Computed values

[DFT (r2SCAN)] BeZn4SSe4 [R3m] (remark: without LO-TO splitting): top optical phonon = 527 cm⁻¹
[PET-OMAD-S (machine-learned potential)] Pt2Mo-type MoNi2 (remark: without LO-TO splitting): top optical phonon = 250 cm⁻¹
[DFT (PBEsol)] RbO4Cl [I-42m] (remark: without LO-TO splitting): top optical phonon = 1084 cm⁻¹
[BEEF-vdW] HRhS2 [Pmn21] (remark: without LO-TO splitting): top optical phonon = 2585 cm⁻¹
[DFT (PBEsol)] Ag3Te2 [P4mm] (remark: without LO-TO splitting): top optical phonon = 159 cm⁻¹
[SevenNet-l3i5 (machine-learned potential)] Rb5NaO2Te [P4/mmm] (remark: without LO-TO splitting): top optical phonon = 404 cm⁻¹
[DFT (PBEsol)] In2AlP2As [I-4m2], +1.6% biaxial (001) strain at constant perpendicular cell length (remark: without LO-TO splitting): top optical phonon = 377 cm⁻¹
[r²SCAN+D3(BJ)] InSe [R-3m] (remark: without LO-TO splitting): top optical phonon = 228 cm⁻¹ [measured: InSe (γ (3R), R3m): highest zone-centre phonon 225 cm⁻¹ (single crystal, A1 nonpolar mode, Raman scattering)]